| Crystal | Symmetry | Functional | Bulk modulus B [GPa] |
|---|---|---|---|
| In4AlN5 | C2/m | PBEsol | 192 |
| In2AlGaO6 | R3 | MACE-MPA-0+D3(BJ) (machine-learned potential) | 154 |